Simulation summary

diamond-cubic germanium [Fd$\bar{3}$m], C$_{\mathrm{i}}$ defect
functional: DFT-HSE06
distance from the C atom to its nearest neighbour, Ge (charge +1): 1.87 Å
distance from the C atom to its nearest neighbour, Ge (charge 0): 1.86 Å
distance from the C atom to its nearest neighbour, Ge (charge -1): 1.90 Å

ordered GeSe$_{0.75}$S$_{0.25}$ [P$\bar{1}$], C$_{\mathrm{Se}}$ defect, chemically ordered alloy, 2i site, 3 Ge neighbors, mean bond length 2.57 Å
functional: DD-RSH-CAM
distance from the C atom to its nearest neighbour, Ge (charge 0): 1.82 Å
displacement of the C atom from the lattice site (charge 0): 0.50 Å
distance from the C atom to its nearest neighbour, Ge (charge -1): 2.01 Å
displacement of the C atom from the lattice site (charge -1): 0.33 Å
distance from the C atom to its nearest neighbour, Ge (charge -2): 2.02 Å
displacement of the C atom from the lattice site (charge -2): 0.32 Å

alpha-GeSe [Pnma], C on Se's site
functional: r2SCAN+rVV10
distance from the C atom to its nearest neighbour, Ge (charge 0): 1.83 Å
displacement of the C atom from the lattice site (charge 0): 0.63 Å
distance from the C atom to its nearest neighbour, Ge (charge -2): 2.00 Å
displacement of the C atom from the lattice site (charge -2): 0.36 Å

α-germanium(II) telluride [R3m], C$_{\mathrm{Te}}$ defect
functional: DD-RSH-CAM
distance from the C atom to its nearest neighbour, Ge (charge -2): 2.06 Å
displacement of the C atom from the lattice site (charge -2): 0.59 Å

rutile germanium oxide [P4$_2$/mnm], C$_{\mathrm{O}}$ defect
functional: DFT-r2SCAN
distance from the C atom to its nearest neighbour, Ge (charge 0): 1.95 Å
displacement of the C atom from the lattice site (charge 0): 0.04 Å

zincblende Ge$_{0.5}$Si$_{0.5}$, C$_{\mathrm{Si}}$ defect
functional: DFT-HSE06
distance from the C atom to its nearest neighbour, Ge (charge 0): 2.12 Å
displacement of the C atom from the lattice site (charge 0): 0.01 Å